ZnSr2AsP in Cmc2_1, no. 36, p-type conduction / HSE06 + SOC / largest ratio of power factor to scattering time at 300 K with a thermopower of at least 100 μV/K in magnitude: 4.1 ×10¹⁰ W/(m K² s) / largest ratio of power factor to scattering time at 600 K with a thermopower of at least 100 μV/K in magnitude: 16 ×10¹⁰ W/(m K² s)
NaI·2H2O in P-1, no. 2, electrons in the conduction band / HSE06 + SOC / max. power factor/τ (T = 300 K): 2.6 ×10¹⁰ W/(m K² s) / max. power factor/τ (T = 600 K): 7.1 ×10¹⁰ W/(m K² s) / max. power factor/τ (T = 900 K): 13 ×10¹⁰ W/(m K² s)
RuTiSi in Pnma, no. 62, p-type conduction / HSE06 + SOC / max. power factor/τ (T = 300 K): 3.8 ×10¹⁰ W/(m K² s) / max. power factor/τ (T = 600 K): 7.1 ×10¹⁰ W/(m K² s) / max. power factor/τ (T = 900 K): 14 ×10¹⁰ W/(m K² s)
Y3InC in Pm-3m, electrons / HSE06 + SOC / max. power factor/τ (T = 300 K): 3.5 ×10¹⁰ W/(m K² s) / max. power factor/τ (T = 600 K): 12 ×10¹⁰ W/(m K² s) / max. power factor/τ (T = 900 K): 24 ×10¹⁰ W/(m K² s)
CaIn2O4 in Fd-3m, holes / HSE06 + SOC / max. power factor/τ (T = 300 K): 39 ×10¹⁰ W/(m K² s) / max. power factor/τ (T = 600 K): 47 ×10¹⁰ W/(m K² s) / max. power factor/τ (T = 900 K): 45 ×10¹⁰ W/(m K² s)
half-Heusler NiErSb in F-43m, no. 216, electrons in the conduction band / HSE06 hybrid DFT / max. power factor/τ (T = 300 K): 21 ×10¹⁰ W/(m K² s) / max. power factor/τ (T = 600 K): 53 ×10¹⁰ W/(m K² s) / max. power factor/τ (T = 900 K): 89 ×10¹⁰ W/(m K² s)
ordered PbZr0.75Ti0.25O3 in I4mm, no. 107, electrons in the conduction band / HSE06 + SOC / max. power factor/τ (T = 300 K): 2.4 ×10¹⁰ W/(m K² s) / max. power factor/τ (T = 600 K): 6.8 ×10¹⁰ W/(m K² s) / max. power factor/τ (T = 900 K): 13 ×10¹⁰ W/(m K² s)
cadmium sulphide (CdS) in R3m, no. 160, p-type conduction / HSE06 + SOC / max. power factor/τ (T = 300 K): 8.8 ×10¹⁰ W/(m K² s) / max. power factor/τ (T = 600 K): 26 ×10¹⁰ W/(m K² s) / max. power factor/τ (T = 900 K): 47 ×10¹⁰ W/(m K² s)
Cs2KRh(CN)6 in P21/c, holes / r2SCAN + SOC (remark: The holes are so heavy that they may hop rather than move in bands, which the calculation assumes) / max. power factor/τ (T = 300 K): 0.74 ×10¹⁰ W/(m K² s) / max. power factor/τ (T = 600 K): 0.66 ×10¹⁰ W/(m K² s) / max. power factor/τ (T = 900 K): 0.69 ×10¹⁰ W/(m K² s)
AuAsSe in Pca2_1, no. 29, electrons in the conduction band / r2SCAN + SOC (remark: The undoped crystal's own electrons and holes change the coefficient by 10 μV/K or more up to 10¹⁸ per cm³ at 600 K and up to 10¹⁹ at 900 K, and the second set's often at heavier doping and lower temperature too. Those values hang on the gap, and on giving electrons and holes the same relaxation time. r2SCAN usually makes a gap too narrow. HSE06 gives these bands a gap of 0.71 eV) / largest ratio of power factor to scattering time at 600 K with a thermopower of at least 100 μV/K in magnitude: 14 ×10¹⁰ W/(m K² s) / largest ratio of power factor to scattering time at 900 K with a thermopower of at least 100 μV/K in magnitude: 29 ×10¹⁰ W/(m K² s)
ordered CuIn0.5Al0.5SeS in P1, no. 1, p-type conduction / r2SCAN + SOC (remark: The undoped crystal's own electrons and holes change the coefficient by 10 μV/K or more up to 10¹⁸ per cm³ at 900 K, and the second set's often at heavier doping and lower temperature too. Those values hang on the gap, and on giving electrons and holes the same relaxation time. r2SCAN usually makes a gap too narrow. HSE06 gives these bands a gap of 1.71 eV) / max. power factor/τ (T = 300 K): 16 ×10¹⁰ W/(m K² s) / max. power factor/τ (T = 600 K): 40 ×10¹⁰ W/(m K² s) / max. power factor/τ (T = 900 K): 56 ×10¹⁰ W/(m K² s)
ZrBa4N4 in P-1, no. 2, electrons in the conduction band / r2SCAN + SOC / max. power factor/τ (T = 300 K): 5.9 ×10¹⁰ W/(m K² s) / max. power factor/τ (T = 600 K): 14 ×10¹⁰ W/(m K² s) / max. power factor/τ (T = 900 K): 21 ×10¹⁰ W/(m K² s)
TaN in I41md, electrons / HSE06 + SOC / largest ratio of power factor to scattering time at 300 K with a thermopower of at least 100 μV/K in magnitude: 13 ×10¹⁰ W/(m K² s)
lithium tetrahydroberyllate (Li2BeH4) in P2_1/c, no. 14, p-type conduction / HSE06 + SOC / max. power factor/τ (T = 300 K): 17 ×10¹⁰ W/(m K² s) / max. power factor/τ (T = 600 K): 30 ×10¹⁰ W/(m K² s) / max. power factor/τ (T = 900 K): 34 ×10¹⁰ W/(m K² s)
AuLi3O3 in P4_2/mnm, no. 136, electrons in the conduction band / r2SCAN + SOC / max. power factor/τ (T = 300 K): 11 ×10¹⁰ W/(m K² s) / max. power factor/τ (T = 600 K): 18 ×10¹⁰ W/(m K² s) / max. power factor/τ (T = 900 K): 19 ×10¹⁰ W/(m K² s)
ZnTa2O6 in C2/m, holes / r2SCAN + SOC / max. power factor/τ (T = 300 K): 19 ×10¹⁰ W/(m K² s) / max. power factor/τ (T = 600 K): 34 ×10¹⁰ W/(m K² s) / max. power factor/τ (T = 900 K): 40 ×10¹⁰ W/(m K² s)
Bi3SeS3 in P21/m, electrons / r2SCAN + SOC (remark: The undoped crystal's own electrons and holes change the coefficient by 10 μV/K or more up to 10²¹ per cm³ at 300 K, up to 10²¹ at 600 K and up to 10²¹ at 900 K, and the second set's often at heavier doping and lower temperature too. Those values, of which some even have their sign reversed, hang on the overlap, and on giving electrons and holes the same relaxation time. r2SCAN can close a real gap. HSE06 gives these bands no gap) / max. power factor/τ (T = 300 K): 0.14 ×10¹⁰ W/(m K² s) / max. power factor/τ (T = 600 K): 0.92 ×10¹⁰ W/(m K² s) / max. power factor/τ (T = 900 K): 3.1 ×10¹⁰ W/(m K² s)
AlNa3As2 in Ibam, no. 72, p-type conduction / r2SCAN + SOC / max. power factor/τ (T = 300 K): 23 ×10¹⁰ W/(m K² s) / max. power factor/τ (T = 600 K): 40 ×10¹⁰ W/(m K² s) / max. power factor/τ (T = 900 K): 44 ×10¹⁰ W/(m K² s)
Mo2BaRb2O8 in R-3m, no. 166, p-type conduction / r2SCAN + SOC (remark: The holes are so heavy that they may hop rather than move in bands, which the calculation assumes) / max. power factor/τ (T = 300 K): 9.6 ×10¹⁰ W/(m K² s) / max. power factor/τ (T = 600 K): 11 ×10¹⁰ W/(m K² s) / max. power factor/τ (T = 900 K): 11 ×10¹⁰ W/(m K² s)
Al2GeO4F2 in Pnma, holes / HSE06 + SOC / max. power factor/τ (T = 300 K): 7.5 ×10¹⁰ W/(m K² s) / max. power factor/τ (T = 600 K): 16 ×10¹⁰ W/(m K² s) / max. power factor/τ (T = 900 K): 21 ×10¹⁰ W/(m K² s)
tetragonal potassium azide, p-type conduction / HSE06 + SOC / max. power factor/τ (T = 300 K): 9.2 ×10¹⁰ W/(m K² s) / max. power factor/τ (T = 600 K): 24 ×10¹⁰ W/(m K² s) / max. power factor/τ (T = 900 K): 33 ×10¹⁰ W/(m K² s)
cesium cadmium nitrite (CsCd(NO2)3) in R3, no. 146, p-type conduction / r2SCAN + SOC / max. power factor/τ (T = 300 K): 25 ×10¹⁰ W/(m K² s) / max. power factor/τ (T = 600 K): 43 ×10¹⁰ W/(m K² s) / max. power factor/τ (T = 900 K): 56 ×10¹⁰ W/(m K² s)
SrTeS2 in C2/c, no. 15, p-type conduction / HSE06 + SOC / max. power factor/τ (T = 300 K): 29 ×10¹⁰ W/(m K² s) / max. power factor/τ (T = 600 K): 37 ×10¹⁰ W/(m K² s) / max. power factor/τ (T = 900 K): 40 ×10¹⁰ W/(m K² s)
antiperovskite Mg3AsN in Pm-3m, holes / HSE06 + SOC / max. power factor/τ (T = 300 K): 5.5 ×10¹⁰ W/(m K² s) / max. power factor/τ (T = 600 K): 23 ×10¹⁰ W/(m K² s) / max. power factor/τ (T = 900 K): 54 ×10¹⁰ W/(m K² s)